First-principles data

crystal  space group  method  V/N [Å3/atom]
RbAlSi  P-6m2  GAM  30.3